Calculated properties

We ran DFT (r2SCAN) on Te on O's site in monoclinic HfO2 (P21/c) (on the O site with 3 Hf neighbours at a mean 2.08 Å, net spin 0 μB at charge +2 and 1 μB at charge +1) (remark: it has rearranged away from the named sites; one charge is never the lowest (negative U); the host also self-traps holes; such energies were too low in their lab check) and found that its E_em^vert (h⁺ capture, initial q = +1) is 0.80 eV and its optical ionization energy (vertical) for hole detrapping from charge +2 is 3.92 eV.